SnPbK2As2 (space group P3m1, trigonal) by DFT-LDA => bulk modulus B_0 30 GPa
BaZn (space group Pm-3m) by MS2 => volume per atom 33.2 A^3/atom
PbHgTe2 (space group P-4m2, tetragonal) by DFT (PBEsol) => volume per atom 40.4 A^3/atom
ordered Cd0.75Zn0.25Se0.25Te0.75 (space group R3m, rhombohedral), under biaxial strain of -1.5% in the (10-10) plane by hybrid DFT (HSE06) => theoretical minimum vertical band gap 1.265 eV, energy difference ΔE with respect to the unstrained lattice 3.268 meV atom⁻¹, mean in-plane normal stress in the tension-positive convention -1.093 GPa
ordered ZnSn0.5Ge0.5P0.5As1.5 (space group P1, triclinic) by r2SCAN+D3(BJ) => enthalpy of formation -0.23 eV atom⁻¹
GaW2Ta (space group P4/mmm, tetragonal), keeping the TaV2Ga lattice by DFT (PBEsol) => electronic density of states near the Fermi level (within about 0.2 eV) 0.715 states/eV per atom, average band velocity magnitude at E_F 3.883 10⁵ m/s, direction-averaged ω_p 5.071 eV, ħω_p,ab 4.120 eV, Drude plasma energy ħω_p along the c axis 6.573 eV, direction-averaged resistivity scaling figure of merit (ρ_0λ) 9.409 10⁻¹⁶ Ω m²
In2ScYN4 (space group P4/mmm, tetragonal) by RS-DDH => theoretical minimum vertical band gap 0.796 eV
Sn2NbBa3O9 (space group P-3m1, trigonal) by DFT (r2SCAN) => cell length a 5.905 Å, unit cell dimension c 7.260 Å, mass per unit volume 6.714 g/cm³, mean nearest-neighbour distance 2.219 Å
InBiNa2Se4 (space group P2/m, monoclinic) by DFT (PBEsol) (remark: doubtful) => static dielectric constant ε_0 26.3
NiScLiSi (space group F-43m, cubic), under biaxial strain of +2.4% in the (001) plane by Hartree-Fock => lowest zone-center optical phonon frequency (negative if imaginary) 163.7 cm^-1
AlIrBe4 (space group F-43m, cubic) by MS-B86bl => volume per atom 9.6 A^3/atom
Ag2GeO3 (space group Cc, monoclinic) by PBE0 => theoretical E_gap 2.58 eV [lab value: Ag2GeO3 (phase not stated): band gap 1.8 eV]
Sn4GeSe6 (space group C2/m) by GAM => electronic density of states near the Fermi level (within about 0.4 eV) 0.427 states/eV per atom
InIr2Ti (space group Fm-3m, cubic) by DFT-LDA => enthalpy of formation -0.47 eV atom⁻¹
Tl2SrO2 (space group R-3m, rhombohedral) by rev-vdW-DF2 => volume per atom 21.0 A^3/atom
Ag4V3 (space group P6/mmm, hexagonal) by hybrid DFT (HSE06) => volume per atom 15.5 A^3/atom
CsKAuP (space group Ama2) by DD-r2SCANH+SOC => theoretical minimum vertical band gap 1.986 eV
AlGa6YN8 (space group P-42m, tetragonal) by DFT (PBEsol) => enthalpy of formation -0.74 eV atom⁻¹
Mg5HgO6 (space group P-6m2) by PBE0-1/3 => theoretical minimum vertical band gap 2.427 eV
TiAg2ZnS4 (space group I-4, tetragonal) by MACE-MPA-0 (machine-learned potential) => bulk modulus B_0 53 GPa
B2Al4P5As (space group P3m1, trigonal), +1.5% biaxial strain in (0001), no Poisson relaxation by DFT (r2SCAN) => lowest zone-center optical phonon frequency (negative if imaginary) 63.63 cm^-1
Ba3GeO5 (space group P-43m, cubic) by HSE12 (remark: without LO-TO splitting) => ω_max(Γ) 771 cm^-1
SnMnSr (space group P4/nmm, tetragonal) by DFT-LDA => total magnetic moment per atom 0.00 μB per atom
AgCs2Cl7 (space group I4/mmm, tetragonal), +2.4% strain applied along the [001] axis by MACE-MPA-0 (machine-learned potential) => energy difference ΔE with respect to the unstrained lattice 2.330 meV atom⁻¹, axial stress under uniaxial loading (tensile positive) 0.872 GPa